First-principles data

CaICl [C2/m]; hybrid DFT (HSE06); minimum vertical separation between the two lowest conduction bands near the CBM (HSE06, up to 5 eV): 0.01 eV; limited electron density-of-states effective mass (HSE06): 0.86 m₀